Simulation summary

Crystal, Space group, System, Theory, Remark, Result
HfGa2-type TiAl2, -, r2SCAN-relaxed structure, r2SCAN + Boltzmann transport with a constant mean free path, "this method missed its lab check; the bands' parts of the mean Hall coefficient nearly cancel, so unequal scattering could change even its sign; so anisotropic that a polycrystal's value can lie far from the mean", Hall carrier density at 295 K from the absolute value of the average Hall coefficient 4.08 ×10²² cm⁻³; 295 K Hall mobility per nm of MFP 0.737 cm2/V·s
orthorhombic CaGa, Cmcm, "r²SCAN geometry, a < c < b setting", HSE06 + Boltzmann transport with a constant mean free path, the same calculation in r2SCAN missed its lab check; the lattice has imaginary phonons at 295 K in one or more functionals; so anisotropic that a polycrystal's value can lie far from the mean, Hall carrier density at 295 K from the absolute value of the average Hall coefficient 1.30 ×10²² cm⁻³; 295 K Hall mobility per nm of MFP 2.63 cm2/V·s
tetragonal YBi2Cu2O4Se2, I4/mmm, r2SCAN-relaxed structure, r2SCAN + Boltzmann transport with a constant mean free path, "this method missed its lab check; so anisotropic that a polycrystal's value can lie far from the mean; numerically unsure, as it hardly conducts in one direction", Hall carrier density at 295 K from the absolute value of the average Hall coefficient 1.82 ×10²² cm⁻³
α-ThSi2-type strontium disilicide, -, r2SCAN-relaxed structure, PBEsol + Boltzmann transport with a constant mean free path, the same calculation in r2SCAN missed its lab check, Hall carrier density at 295 K from the absolute value of the average Hall coefficient 16.0 ×10²² cm⁻³; 295 K Hall mobility per nm of MFP 0.161 cm2/V·s
monoclinic Ir2Al9, P2_1/c, "structure optimized with r2SCAN, axes chosen so that c > b > a", PBEsol + Boltzmann transport with a constant mean free path, the same calculation in r2SCAN missed its lab check, Hall carrier density at 295 K from the absolute value of the average Hall coefficient 1.97 ×10²² cm⁻³; 295 K Hall mobility per nm of MFP 1.09 cm2/V·s
Zr7As4, C2/m, "r2SCAN structure, axes b < c < a", HSE06 + Boltzmann transport with a constant mean free path, the same calculation in r2SCAN missed its lab check; so anisotropic that a polycrystal's value can lie far from the mean, Hall carrier density at 295 K from the absolute value of the average Hall coefficient 1.89 ×10²² cm⁻³; 295 K Hall mobility per nm of MFP 1.13 cm2/V·s
Ni3Sn4, C2/m, "r2SCAN structure, axes b < c < a", PBEsol + Boltzmann transport with a constant mean free path, the same calculation in r2SCAN missed its lab check; so anisotropic that a polycrystal's value can lie far from the mean, Hall carrier density at 295 K from the absolute value of the average Hall coefficient 1.92 ×10²² cm⁻³; 295 K Hall mobility per nm of MFP 2.32 cm2/V·s
AlB2-type CaGa2, -, r2SCAN-relaxed structure, PBEsol + Boltzmann transport with a constant mean free path, the same calculation in r2SCAN missed its lab check; the lattice has imaginary phonons at 295 K in one or more functionals, Hall carrier density at 295 K from the absolute value of the average Hall coefficient 2.25 ×10²² cm⁻³; 295 K Hall mobility per nm of MFP 1.77 cm2/V·s
MgGa, I41/a, r2SCAN structure, PBEsol + Boltzmann transport with a constant mean free path, the same calculation in r2SCAN missed its lab check, Hall carrier density at 295 K from the absolute value of the average Hall coefficient 4.10 ×10²² cm⁻³; 295 K Hall mobility per nm of MFP 0.987 cm2/V·s
cubic Ti3AuH3, Pm-3n, r2SCAN-relaxed structure, HSE06 + Boltzmann transport with a constant mean free path, the same calculation in r2SCAN missed its lab check, Hall carrier density at 295 K from the absolute value of the average Hall coefficient 0.512 ×10²² cm⁻³; 295 K Hall mobility per nm of MFP 3.93 cm2/V·s
γ-molybdenum monocarbide, P-6m2, r2SCAN-relaxed structure, HSE06 + Boltzmann transport with a constant mean free path, the same calculation in r2SCAN missed its lab check, Hall carrier density at 295 K from the absolute value of the average Hall coefficient 1.05 ×10²² cm⁻³; 295 K Hall mobility per nm of MFP 2.97 cm2/V·s
YPd2Ga, Pnma, "r2SCAN structure, axes c < b < a", HSE06 + Boltzmann transport with a constant mean free path, the same calculation in r2SCAN missed its lab check, Hall carrier density at 295 K from the absolute value of the average Hall coefficient 2.37 ×10²² cm⁻³; 295 K Hall mobility per nm of MFP 1.61 cm2/V·s